Calculated properties

HCl adsorbed on α-cristobalite SiO2(101) with 4.9 F per nm² (coverage 0.61 per nm², intact) was studied in r2SCAN+rVV10 (remark: not checked against measurements), where its electronic adsorption energy ΔE_ads, exothermic negative equals -0.23 eV. Within r2SCAN+rVV10//rev-vdW-DF2, Si2H6 on N(CH3)2/Mo(110) at a precoverage of 4.5 N(CH3)2/nm² (surface cell area 1.12 nm²) (remark: the same calculation in rev-vdW-DF2 missed its lab check on clean surfaces; it may split as it lands) is found to have an adsorbate binding energy (negative = attractive) of -0.34 eV.